Simulation summary

compound	space group	functional	frequency of the lowest-lying optical mode [cm^-1]	highest zone-centre phonon wavenumber with the longitudinal-optical (LO) correction [cm^-1]
NbCO$_4$	Cmmm, no. 65	r²SCAN+D4	-89	1798